DFT results

Within AM05, ordered Mg0.75Hg0.25Te (P-43m) (+3% [001] uniaxial strain) is found to have a strain energy Es of 2.061 meV atom⁻¹ and a uniaxial tensile stress (negative in compression) of 0.689 GPa.

Within SOGGA11, B3N2P (Imm2) ((100) in-plane biaxial strain of +3.6%) is found to have a strain energy Es of 42.22 meV atom⁻¹ and a mean in-plane stress σ∥ (positive = tensile) of 23.69 GPa.

Within DFT (PBEsol), rhombohedral LaAlO3 ((10-10) in-plane biaxial strain of +0.8%) is found to have a strain energy Es of 0.757 meV atom⁻¹ and a mean in-plane stress σ∥ (positive = tensile) of 2.277 GPa.

AgHg2GaTe4 (I-42m) ((001) in-plane biaxial strain of -2.4%) was studied in r2SCAN meta-GGA, where its strain energy Es equals 5.236 meV atom⁻¹ and its mean in-plane stress σ∥ (positive = tensile) equals -1.089 GPa.

Within r2SCAN meta-GGA, hexagonal GaN (-2.4% [1-100] uniaxial strain) is found to have a strain energy Es of 6.312 meV atom⁻¹ and a uniaxial tensile stress (negative in compression) of -7.284 GPa.

Within BEEF-vdW, MgNbVO2F8 (Cm) (+3.6% [100] uniaxial strain) is found to have a strain energy Es of 2.418 meV atom⁻¹ and a uniaxial tensile stress (negative in compression) of 1.588 GPa.

Within PET-OMat-S (machine-learned potential), AgCu2AuSn2 (I4mm) ([110], [001] shear strain component = +1.8%) is found to have a strain energy Es of 0.561 meV atom⁻¹ and a shear stress component of 0.443 GPa.

Within DFT (PBEsol), SrO2 (Immm) (-2% [100] uniaxial strain) is found to have a strain energy Es of 1.590 meV atom⁻¹ and a uniaxial tensile stress (negative in compression) of -1.605 GPa.